BaNbS<sub>3</sub> (Pm-3m) by r²SCAN => 5d-projected local density of states at the Fermi level per eV per barium atom 0.056, 4d-projected local density of states at the Fermi level per eV per niobium atom 0.96, 3p-projected local density of states at the Fermi level per eV per sulfur atom 0.11
K3TlNp2S6 (C2/m) by r2SCAN+rVV10 => formation enthalpy -1.6 eV per atom
Hf<sub>2</sub>Pt<sub>3</sub>Zn<sub>2</sub> (C2/m) by r²SCAN => ω<sub>p</sub> 3.34 eV, root-mean-square Fermi velocity 4.95 ×10⁵ m/s, bulk resistivity × electron mean free path 23.6 ×10⁻¹⁶ Ω m², ω<sub>p</sub>,min 3.08 eV, largest intraband plasma frequency 3.67 eV, resistivity scaling figure of merit ρλ for the best axis 19.4 ×10⁻¹⁶ Ω m²
CrNi<sub>3</sub>Sb<sub>4</sub> (P-3m1) by r²SCAN => reflectivity (450 nm) 43 %, reflectivity (550 nm) 50 %, reflectivity (633 nm) 56 %, reflectivity (650 nm) 56 %
TaMn<sub>2</sub>Al<sub>5</sub> (I4/mmm) by r²SCAN => Im ε<sub>inter</sub> at ħω = 3 eV 17, Im ε<sub>inter</sub> at ħω = 5 eV 12
CuF2 (Cmmm) by r2SCAN shifted to the HSE06 gap => direct absorption onset at α = 1 μm⁻¹ 4.74 eV, calculated absorption threshold measured from the band-gap energy 0.20 eV, direct absorption onset at α = 10 μm⁻¹ 4.86 eV, direct absorption coefficient at 589 nm 0.00 per μm, limiting efficiency of a 0.5-micrometre-thick solar cell based on the direct absorption spectrum 0.0 %
K<sub>2</sub>Ce(PO<sub>4</sub>)<sub>2</sub> (I4<sub>1</sub>/amd) by r²SCAN => zz component of the P electric-field-gradient tensor in its principal axis system 0.98 ×10²¹ V/m², phosphorus electric field gradient (EFG) asymmetry parameter 0.06
Sr<sub>2</sub>FeGe<sub>2</sub>O<sub>7</sub> (P2<sub>1</sub>2<sub>1</sub>2) by r2SCAN+U => B/G 2.77, longitudinal acoustic velocity 5.14 km/s, speed of sound (transverse waves) 2.54 km/s, average acoustic velocity 2.85 km/s, T<sub>D</sub> 343 K, lower limit of lattice thermal conductivity 0.93 W/mK
FrPaF6 (R-3) by r²SCAN => energy separation ΔE to the next valence band 0.17 eV
Ni<sub>3</sub>AuO (Pm-3m) by r²SCAN => formation enthalpy -0.3 eV per atom
Na<sub>6</sub>FeS<sub>4</sub> (P6<sub>3</sub>mc) by r²SCAN => ab-plane hole mass 34 m0, m<sub>h</sub>* along c 5.7 m0
NaMgUCl<sub>6</sub> (P-31c) by r2SCAN+U => site-projected magnetic moment of U 2.72 μ_B